formula, space group, method, remark, highest phonon wavenumber at q = 0 (without LO–TO splitting) [1/cm]
Zr4P, "Pm-3m, No. 221", DFT (PBEsol), without LO-TO splitting, 511
Cd3Hg3S2Se4, "P3m1, No. 156", Stillinger-Weber (force field), without LO-TO splitting, 359
FeCo2Ga3, P4/mmm, r2SCAN meta-GGA, doubtful: it relaxed to a cell whose proportions differ from the given one's by over 8%; without LO-TO splitting, 258
NbWPtCu, "Pmm2, No. 25", DFT (PBEsol), without LO-TO splitting, 235